Computed values

According to r²SCAN ΔSCF, Lu on Hf's site next to S on O's site in monoclinic HfO2 in P21/c (charge -1, on the O site with 3 Hf at 2.04 to 2.14 Å, atom: S with 4 Hf at 2.37 to 3.16 Å, 1 Lu at 2.63 Å and 8 O at 2.66 to 3.00 Å, part of the defect) (remark: such values missed their lab check, which had only other elements) has a core-level S 2p binding-energy shift (relative to S on O's site at charge 0) of -0.32 eV, an initial-state part of the S 2p shift (relative to S on O's site at charge 0) of -0.33 eV and a final-state (screening) part of the S 2p shift (relative to S on O's site at charge 0) of 0.01 eV.